CuBeGaSe3 [C222_1] was studied in r2SCAN, where its magnetic moment per atom equals 0.00 Bohr magnetons per atom. Within r2SCAN, Sm3Mg4Ga4 [Immm] (remark: 4f moments left out) is found to have a magnetic moment per atom of 0.00 Bohr magnetons per atom. Within r²SCAN+rVV10, SnS2O6F2 [P2_1/c] is found to have a magnetic moment per atom of 0.00 Bohr magnetons per atom. Within r2SCAN, B2 MgAg is found to have a magnetic moment per atom of 0.00 Bohr magnetons per atom. Within r2SCAN, Sc2BiTe [P63/mmc] is found to have a magnetic moment per atom of 0.00 Bohr magnetons per atom. Pr2TeS [R3m] was studied in r²SCAN+rVV10 (remark: 4f moments left out), where its magnetic moment per atom equals 0.00 Bohr magnetons per atom. Hf2Fe3Ir [P63/mmc] was studied in r2SCAN, where its magnetic moment per atom equals 0.00 Bohr magnetons per atom. HgGa4As4S [R3m] was studied in HSE06, where its magnetic moment per atom equals 0.00 Bohr magnetons per atom. Within r2SCAN, LiY2TlO [P4/mmm] is found to have a magnetic moment per atom of 0.00 Bohr magnetons per atom. Ni3InGe2 [P6/mmm] was studied in r2SCAN, where its magnetic moment per atom equals 0.00 Bohr magnetons per atom. AgInSnSe4 [I-4] was studied in HSE06+D3, where its magnetic moment per atom equals 0.00 Bohr magnetons per atom. K3Ag3As2 [R-3m] was studied in r²SCAN+rVV10, where its magnetic moment per atom equals 0.00 Bohr magnetons per atom. LiAcBi [P-6m2] was studied in PBEsol, where its magnetic moment per atom equals 0.25 Bohr magnetons per atom. Within r²SCANh, triclinic CaGe2O5 is found to have a magnetic moment per atom of 0.00 Bohr magnetons per atom. Within r2SCAN, Sc2SnSe [R-3m] is found to have a magnetic moment per atom of 0.00 Bohr magnetons per atom. Zr2Ru3Ga9 [Cmcm] was studied in r2SCAN, where its magnetic moment per atom equals 0.00 Bohr magnetons per atom.